{"formula": "C2NbSi", "sg": "P-4m2", "xc": "PET-OMat-S (machine-learned potential)", "G_Hill [GPa]": 43.39, "aggregate Young's modulus Y (VRH) [GPa]": 120.7, "second-order elastic constant C11 [GPa]": 295.5, "second-order elastic constant C12 [GPa]": 90.72, "second-order elastic constant C13 [GPa]": 148.8, "second-order elastic constant C33 [GPa]": 301.2}